{"compound": "RhCoAl2", "space_group": "P4/mmm", "system": "ordering with P4/mmm symmetry, 33% of pairs unlike", "method": "PBEsol", "volume [Å³/atom]": 12.2}
{"compound": "ErCoC", "space_group": "P42/mmc", "method": "HSE06", "net magnetic moment [μB/atom]": 1.56}
{"compound": "WSeTe", "system": "two-dimensional crystal", "method": "PBEsol", "hole mass (harmonic mean over directions) [m_e]": 0.539, "mean in-plane Young's modulus of the sheet [N/m]": 110.7}
{"compound": "Ca3ScAu4", "space_group": "P4/mmm", "system": "biaxially strained by -4.5% in the (001) plane", "method": "r2SCAN", "strain normal to the (001) plane [%]": 5.065}
{"compound": "MnCo2Zn", "space_group": "R-3m", "method": "r2SCAN", "remark": "not the ground state; doubtful", "density of states within about 0.4 eV of the Fermi level [states/eV per atom]": 0.774, "largest spin moment on one atom [μB]": 3.335}
{"compound": "VNiAs", "space_group": "Pnma", "system": "+3% uniaxial strain parallel to [100]", "method": "PET-MAD-S 1.6 (machine-learned potential)", "energy relative to the unstrained cell [meV/atom]": 5.500, "uniaxial stress, positive in tension [GPa]": 4.768}
{"compound": "Rb2AgLuF6", "space_group": "Fm-3m", "method": "PBEsol", "volume [Å³/atom]": 18.3}
{"compound": "SnTe3", "space_group": "P4/nmm", "method": "r2SCAN", "volume [Å³/atom]": 32.2}
{"compound": "Sc4FeCo", "space_group": "P4/mmm", "method": "LDA", "density of states within about 0.2 eV of the Fermi level [states/eV per atom]": 0.832, "spin polarisation near the Fermi level [%]": -0.62, "largest spin moment on one atom [μB]": 0.314, "magnetocrystalline anisotropy (positive for an easy axis) [meV/atom]": 0.000, "magnetocrystalline anisotropy per volume (positive for an easy axis) [MJ/m³]": 0.001, "orbital moment of the most magnetic element [μB]": 0.017}
{"compound": "NbS (niobium(II) sulfide)", "space_group": "I41md", "method": "PBEsol", "density of states within about 0.2 eV of the Fermi level [states/eV per atom]": 0.553, "mean Fermi velocity [10⁵ m/s]": 4.714, "shear modulus (Hill average) [GPa]": 105.2, "Young's modulus (Hill average) [GPa]": 268.6, "energy relative to the NiAs type structure [meV/atom]": 5.49, "Poisson's ratio (Hill average)": 0.277}
{"compound": "PbSnSe3", "space_group": "P4/mbm", "method": "LDA", "theoretical band gap [eV]": 0.00}
{"compound": "LaNiRhSn2", "space_group": "P4/nmm", "system": "-1.5% biaxial strain in the (001) plane", "method": "r2SCAN", "remark": "doubtful", "density of states within about 0.2 eV of the Fermi level [states/eV per atom]": 0.452}